Within DFT (r2SCAN), cadmium tetraphosphide (P2$_{1}$/c, #14) is found to have a mean distance from the Cd site to its 6 nearest neighbours of 2.788 Å.
BaSr$_{2}$Cd$_{2}$O$_{5}$ (C2/m, #12) was studied in DFT (r2SCAN), where its mean distance from the Cd site to its 6 nearest neighbours equals 2.456 Å.
Within DFT (r2SCAN), ordered Ba$_{1.5}$Sr$_{0.5}$CdS$_{3}$ (Cm, #8) is found to have a mean distance from the Cd site to its 6 nearest neighbours of 2.926 Å.
ordered CdSe$_{0.5}$S$_{0.5}$ (C2/m, #12) was studied in DFT (r2SCAN), where its mean distance from the Cd site to its 6 nearest neighbours equals 2.788 Å.
Within DFT (PBEsol), Cd6STe5 (C2/m) is found to have a mean distance from the Cd site to its 6 nearest neighbours of 2.957 Å.